First-principles data

Within hybrid DFT (HSE06), a Pd substitutional on Au ($\mathrm{Pd_{Au}}$) in L12 AuCu$_{3}$ [Pm-3m] (1-in-8 replacement) (remark: doubtful) is found to have a ΔE$_{sub}$ of -0.5 eV.
Within DFT (r2SCAN), a P substitutional on O ($\mathrm{P_{O}}$) (site 7 of 7) in CsHS$_{2}$O$_{7}$ [P-1] (1-in-28 replacement) is found to have a ΔE$_{sub}$ of 3.6 eV.
Within r2SCAN+D4, Sb substituting for Te in CsRbTe [P4/nmm] (1 in 8) (remark: doubtful: the run may have ended in a false, metastable or unconverged electronic or spin state) is found to have a ΔE$_{sub}$ of 2.7 eV.
Within DFT (PBEsol), Hf substituting for Zr (6-fold site) in Zr3AlN2 [P63/mmc] (1 in 24) is found to have a ΔE$_{sub}$ of 0.1 eV.
A Cd substitutional on Ag ($\mathrm{Cd_{Ag}}$) (4-fold site) in Ba$_{2}$Ag$_{3}$GaSn$_{4}$ [P-4m2] (1-in-12 replacement) was studied in DFT (r2SCAN), where its ΔE$_{sub}$ equals -0.2 eV.
Within WC, Ag substituting for In (12-fold site) in In2Au2Sn3 [I4mm] (1 in 10) (remark: doubtful: it includes the strain energy of another functional's geometry) is found to have a ΔE$_{sub}$ of 0.4 eV.
A Cd substitutional on Mg ($\mathrm{Cd_{Mg}}$) (14-fold site) in Mg$_{4}$Sc$_{5}$Al [P4/mmm] (1-in-16 replacement) was studied in DFT (r2SCAN), where its ΔE$_{sub}$ equals -0.6 eV.
A B substitutional on C ($\mathrm{B_{C}}$) in Nb$_{2}$AuC [P6$_{3}$/mmc] (1-in-8 replacement) was studied in PET-MAD-S 1.6 (machine-learned potential), where its ΔE$_{sub}$ equals 0.3 eV.
A Pb substitutional on In ($\mathrm{Pb_{In}}$) in InTe (indium monotelluride) [Fm-3m] (1-in-16 replacement) was studied in DFT (r2SCAN), where its ΔE$_{sub}$ equals 0.0 eV.
Se substituting for Te (site 4 of 4) in TaV3Te8 [P-6m2] (1 in 24) was studied in r2SCAN+D3(BJ), where its ΔE$_{sub}$ equals -0.6 eV.
Within SevenNet-l3i5 (machine-learned potential), Au substituting for Ni in Ru3Ni [P-6m2] (1 in 9) is found to have a ΔE$_{sub}$ of 0.3 eV.
Within DFT (LDA), a Tl substitutional on Hg ($\mathrm{Tl_{Hg}}$) in ordered Cd$_{0.6}$Hg$_{0.4}$S$_{0.6}$Se$_{0.4}$ [C2] (1-in-6 replacement) (remark: doubtful: it includes the strain energy of another functional's geometry) is found to have a ΔE$_{sub}$ of 0.5 eV.